Computed values

DFT (PBEsol) gives the (101) surface of Zr2Nb2Pd (I4/mmm) (6.5 Å film) a DOS within ~0.2 eV of EF of 1.305 states/eV per atom. DFT (PBEsol) gives Sc2NiIn2Sn4 (Cmmm) a DOS within ~0.2 eV of EF of 0.535 states/eV per atom. DFT (r2SCAN) gives Ir8Pd (No. 139) a DOS within ~0.2 eV of EF of 1.024 states/eV per atom. DFT (r2SCAN) gives a Ti2Mn3Si(10-10) slab (No. 194) (8.2 Å slab) (remark: doubtful) a DOS within ~0.2 eV of EF of 0.984 states/eV per atom, a spin polarization ratio near the Fermi energy of -17.08 % and a highest spin magnetic moment among all atomic sites of 3.839 μB. HISS+SOC predicts that a Ca2LaCu(110) slab (No. 99) (10.2 Å slab) has a DOS within ~0.2 eV of EF of 0.834 states/eV per atom. MVS gives a film with its surfaces parallel to the (110) planes of TiPd2Sn (~9 Å thick, outermost Pd replaced by Ni) a DOS within ~0.2 eV of EF of 0.849 states/eV per atom. DFT (PBEsol) predicts that a Pd2B(010) slab (No. 58) (5.1 Å slab) (remark: doubtful) has a DOS within ~0.2 eV of EF of 0.479 states/eV per atom. hybrid DFT (HSE06) predicts that a CrIr(11-20) slab (No. 187) (6.6 Å slab) has a DOS within ~0.2 eV of EF of 0.575 states/eV per atom. BEEF-vdW predicts that a Zr2S3(010) slab (No. 12) (5.4 Å slab) has a DOS within ~0.2 eV of EF of 0.565 states/eV per atom. vdW-DF2 predicts that the (100) surface of Nb8Ir (I4/mmm) (4.8 Å film) has a DOS within ~0.2 eV of EF of 1.066 states/eV per atom. DFT (PBEsol) gives the (11-20) surface of SrMgZn2Ge2 (P-3m1) (4.3 Å film) a DOS within ~0.2 eV of EF of 0.175 states/eV per atom. MS-B86bl predicts that Hf3MoRu2 (No. 123) has a DOS within ~0.2 eV of EF of 0.652 states/eV per atom.